When the first intermediate in the aqueous cleavage of the Si-O bond of Si(OSiH3)2(OH)-OSiH3 (a cluster model of SiO2) by HF with H3PO4 (3 further explicit waters, etchant at 1 mol/L, its parts already together, associative path; at this point: adduct) is calculated with ωB97M-V/SMD//B3LYP-D4, the Wiberg bond index (WBI) for the Si-O bond to the departing group is 0.52, the IAO partial charge of the central Si is 1.89 e, the IAO charge on the leaving O is -0.99 e and the Si–F Wiberg index for the newly created bond is 0.47.

We ran hybrid DFT (HSE06) on wurtzite Al0.83Sc0.17N with La on 2.08% of the cation sites (stress-free, one quasi-random Al39Sc8LaN48 cell, single domain) (remark: not checked against measurements) and found that its e33 is 1.96 C/m2, its e31 is -0.65 C/m2, its e15 is -0.35 C/m2 and its effective piezoelectric stress coefficient e31,f of a clamped film is -1.53 C/m2.

When an O atom (bonded to 3 In and 1 Ga; 2.97 Å from the defect) at interstitial H (charge -1; as a hydroxyl; nearest metals Zn at 2.5 Å, Ga at 2.5 Å, In at 2.7 Å, In at 2.8 Å and Ga at 3.0 Å) in amorphous InGaZnO_x (In/Ga/Zn molar ratio 3/2/1) is calculated with DFT (r2SCAN) (remark: not checked against measurements; a learned potential made the glass; metals trap two of the electrons, and in HSE06 such forms are almost never as stable as charge +1; without the cell's charged background, about 0.2 eV higher per unit of positive charge; with the core hole its sign may differ), the initial-state O 1s core-level binding energy shift relative to the O average in the defect-free film is 0.18 eV and the initial-state chemical shift of the O 1s XPS binding energy from the same atom's defect-free value is -0.24 eV.

We ran r²SCAN + T-matrix and Boltzmann transport on C on Ga's site in zinc-blende GaP [F-43m] (charge +1, no free-carrier scattering, 1e20 defects/cm³) (remark: this method missed its lab check on dopants that give free carriers) and found that its average phonon-defect scattering rate at 0.5 THz due to the mass difference only is 0.0061 ns⁻¹, its average phonon-defect scattering rate at 1 THz due to the mass difference only is 0.10 ns⁻¹, its average phonon-defect scattering rate at 1.5 THz due to the mass difference only is 0.54 ns⁻¹, its average phonon-defect scattering rate at 2 THz due to the mass difference only is 1.9 ns⁻¹ and its average phonon-defect scattering rate at 3 THz due to the mass difference only is 15 ns⁻¹.

When Fe on Si's site in Si2N2O [Cmc21] (charge -2, spin 2, about C1 symmetry, nucleus: Si with 1 O at 1.64 Å and 3 N at 1.64 to 1.75 Å, 3.04 Å from the atom with the most spin) is calculated with hybrid DFT (HSE06), the Voronoi spin population of the atom is 0.006 electrons, the l = 0 projected spin population in the atom's PAW sphere is -0.001 electrons, the site-projected net spin of p character (PAW sphere) is 0.001 electrons and the Nd↑ − Nd↓ in the atom's PAW sphere is 0.003 electrons.

When the (011) platinum silicide surface [Pnma] (outer planes as cut: Pt2/Pt2/Si2/Si2 at depths of 0.0/0.4/1.2/2.2 Å, axes: 5.7 × 3.6 × 6.0 Å) is calculated with r²SCAN+rVV10//rev-vdW-DF2 (remark: not checked against measurements), the electron work function is 5.06 eV. Experimentally, PtSi (Pnma) has a work function of 4.97 eV.

We ran HSE06 on r²SCAN geometries on an O atom (bonded to 2 In and 1 Ga; 2.79 Å from the defect) at an O vacancy holding one H (charge +1; as H on metal; the missing O was bonded to 2 In and 1 Ga; nearest metals In at 2.0 Å, In at 2.1 Å, Ga at 2.8 Å, In at 3.1 Å and Ga at 3.2 Å) in a-In-Ga-O (cation ratio In:Ga = 2:1) (remark: such values missed their lab check; a learned potential made the glass; includes a lasting rearrangement of the glass) and found that its oxygen-17 quadrupolar coupling C_Q is 6.01 MHz.

We ran DFT (r2SCAN) on SiGe (F-43m) with 6.25% of the Ge atoms replaced by Ga (1.5×10²¹ cm⁻³) (atomically ordered alloy, neutral dopants on a regular lattice, r2SCAN cell of the dopant-free crystal, SOC off) (remark: not checked against measurements) and found that its root-mean-square matrix element for hole scattering by dopants, multiplied by the cell volume, at wavevector transfer 0.80 Å⁻¹ and 0.36 eV from the band edge is 81 eV Å³.